Simulation summary

Pd8Mn (I4/mmm) (spins ferromagnetic) was studied in HSE06, where its DOS within ~0.4 eV of EF equals 0.460 states/eV per atom, its electron spin polarization in an energy window around EF equals -53.16 % and its highest spin moment of any atom equals 4.393 μ_B.
Within rMS-RPBEl, AuIn (Pnma) ([100] axis strained uniaxially by +1.2%) is found to have a DOS within ~0.2 eV of EF of 0.287 states/eV per atom.